First-principles data

* β-Si3N4, H_i–B_Si complex, total magnetic moment 1 μB for q = -1 and 0 μB for q = -2, metastable configuration at q = -1: HISS (remark: it has rearranged away from the named sites; one charge is never the lowest (negative U); the pair isn't bound at some charges; this method missed its lab check) trap level E_t − E_v (2-/-) 2.71 eV, trap depth E_c − E_t (2-/-) 3.92 eV
* low-density a-InGaZnO4 (ρ = 5.24 g/cm³), O atom (neighbours Ga at 1.82 Å (which has 4 O), Zn at 2.09 Å (5 O), In at 2.15 Å (4 O); 3.84 Å from the defect) at interstitial H (charge -1; as H on metal; nearest metals In at 1.9 Å, In at 2.1 Å, Ga at 3.1 Å, Zn at 3.3 Å and Zn at 3.5 Å): HSE06 on r²SCAN geometries (remark: such values missed their lab check; a learned potential made the glass; usually not the lowest form at this charge) oxygen-17 quadrupolar coupling C_Q 4.00 MHz, quadrupole asymmetry parameter η 0.77
* clean GaN(11-20) surface, reaction GaCl3(g) → GaCl2* + Cl* (dissociative adsorption; GaCl2 goes to the Ga atom and Cl to the N atom) at two bonded surface atoms (bare Ga and bare N), in-plane supercell area 1.14 nm²: r²SCAN+rVV10 (remark: its electronic state is in doubt) zero-point vibrational energy (ZPVE) correction to the barrier height, measured from the adsorbed state -0.06 eV, zero-point vibrational energy (ZPVE) correction to the TS energy, relative to the separated reactants -0.02 eV
* gas-phase reaction TaF4(NEt2) → TaF4(NHEt) + C2H4: PBE0-D3(BJ) (remark: not checked against measurements) enthalpy of activation at 298 K (one step) 284.9 kJ/mol, ΔS^‡ for one step at 298 K, 1 bar 11 J/(mol K)